r2SCAN+D3(BJ)-ATM run on CdGe2O5 in P-1, (100) surface, 9.7 Å film finished: EA = 4.95 eV
HSE06 hybrid DFT run on CaAg₂In, (10-10) film, thickness ≈ 8 Å, indices referred to the ordered cell, Zn substituted for the outermost Ag finished: workfunction = 3.32 eV
r2SCAN meta-GGA run on Cd₂HgZn₃Se₆ in No. 156, neutral O interstitial, 36-atom host supercell finished: calculated largest eigenvalue gap in the neighborhood of the Fermi level = 0.687 eV, calculated energy gap between occupied and unoccupied states = 0.687 eV
r2SCAN+D3(BJ) run on Sc₄RhCu₂Ga in No. 166 finished: E_form = -0.61 eV per atom